Computed values

According to DFT (PBEsol), Fr2PI4Br (space group I4mm) has a formation enthalpy of -1.02 eV atom⁻¹.

According to DFT (r2SCAN), Ag2CaGeCl6 (space group R3) has a formation enthalpy of -1.31 eV atom⁻¹.

According to SevenNet-l3i5 (machine-learned potential), VTe2 (vanadium ditelluride) (space group P6_3mc) (remark: doubtful: it includes the strain energy of another functional's geometry) has a formation enthalpy of -0.32 eV atom⁻¹.

At the MACE-MPA-0 (machine-learned potential) level, CdZn2STe2 (space group I-4m2) shows a formation enthalpy of -0.52 eV atom⁻¹.

At the MACE-MPA-0 (machine-learned potential) level, MgYSc2O (space group P4/mmm) shows a formation enthalpy of -1.27 eV atom⁻¹.

According to DFT (PBEsol), TiIrZnAl (space group F-43m) has a formation enthalpy of -0.66 eV atom⁻¹.

According to DFT (r2SCAN), HfSn2GeO8 (space group Pmmm) has a formation enthalpy of -2.26 eV atom⁻¹.

At the DFT (LDA) level, Ag2ZnBr4 (space group I-4) shows a formation enthalpy of -0.74 eV atom⁻¹.

According to SevenNet-l3i5 (machine-learned potential), Ba2IrBiO6 (space group P-1) has a formation enthalpy of -1.72 eV atom⁻¹.

At the DFT (r2SCAN) level, Ba3CoN2O (space group P4/mmm) shows a formation enthalpy of -1.20 eV atom⁻¹.

According to PBEsol+D3(BJ), MgAu2ZnAl (space group P3m1) has a formation enthalpy of -0.39 eV atom⁻¹.

According to rVV10, Hf4SSe5Te2 (space group Pm) has a formation enthalpy of -1.02 eV atom⁻¹.

At the DFT (PBEsol) level, Ti3Mo3SnGe (space group R3) shows a formation enthalpy of -0.34 eV atom⁻¹.

At the AM05 level, TiMnPt2 (space group I4/mmm) (remark: doubtful: it includes the strain energy of another functional's geometry) shows a formation enthalpy of -0.67 eV atom⁻¹.

According to hybrid DFT (HSE06), IrAl5 (space group I4/mcm) (remark: doubtful: it includes the strain energy of another functional's geometry) has a formation enthalpy of -0.56 eV atom⁻¹.

According to DFT (LDA), HfPt2Se5Te (space group P3m1) (remark: doubtful: it includes the strain energy of another functional's geometry) has a formation enthalpy of -0.68 eV atom⁻¹.

At the mBEEF level, TiSiO4 (titanium orthosilicate) (space group F-43m) shows a formation enthalpy of -3.20 eV atom⁻¹.

At the MACE-MPA-0 (machine-learned potential) level, MgSc2SeSTe2 (space group P1) shows a formation enthalpy of -1.20 eV atom⁻¹.

According to DFT (LDA), InGa2AlSb4 (space group P3m1) has a formation enthalpy of -0.13 eV atom⁻¹.

At the vdW-DF-cx level, Pd3Nb2O8 (space group P-1) (remark: doubtful: it includes the strain energy of another functional's geometry) shows a formation enthalpy of -1.71 eV atom⁻¹.

At the DFT (r2SCAN) level, TiSiC2 (space group Cm) shows a formation enthalpy of -0.23 eV atom⁻¹.

At the PET-OMAD-S (machine-learned potential) level, SrMgNI (space group P63mc) shows a formation enthalpy of -0.99 eV atom⁻¹.

At the optB88-vdW level, TiIrGe (space group P-6m2) shows a formation enthalpy of -0.61 eV atom⁻¹.

According to DFT (PBEsol), YTiSi (space group P4/nmm) has a formation enthalpy of -0.72 eV atom⁻¹.